Simulation summary

* Sc4IrCu3 (I4/mmm), I4/mmm order with 50% unlike pairs: HISS (remark: doubtful: it includes the strain energy of another functional's geometry) total-energy difference E − E(ordered P4/mmm) -4.398 meV/atom
* TaNb₂Mo₃ (I4/mmm), ordered I4/mmm structure with 56% unlike-atom pairs: PET-OMat-S (machine-learned potential) total-energy difference E − E(ordered P4/mmm) 0.851 meV/atom
* PdHgIn₄ (R3̄m): PET-MAD-S 1.6 (machine-learned potential) total-energy difference E − E(ordered P4/mmm) 3.683 meV/atom
* Ta₂MnPd₉ (I4/mmm), ordered I4/mmm structure with 56% unlike-atom pairs: HSE (remark: doubtful: it includes the strain energy of another functional's geometry) total-energy difference E − E(ordered P4/mmm) -7.155 meV/atom